Computed values

With rev-vdW-DF2, we obtain for the band of the O-H stretch of OH bonded to Si and Zr (one mode per cell) at the reacting site before the step Zr-O-H* + Hf(NMe2)4 → Zr-O-Hf(NMe2)3* + HNMe2 (earlier: ZrCl4 binds at O-H and loses Cl as HCl, then H2O replaces the grafted group's Cl with OH, releasing HCl (three times)) on α-cristobalite SiO2(101) with 4.9 single silanols per nm² (1.6 nm² cell) (remark: such values missed their lab check in r2SCAN+rVV10) a ν̃_harm of 3581 cm⁻¹.